First-principles data

Within PET-OMat-S (machine-learned potential), Bi₂Li₂MgZn (space group P4̄m2, no. 115) is found to have a formation energy of -0.28 eV/atom.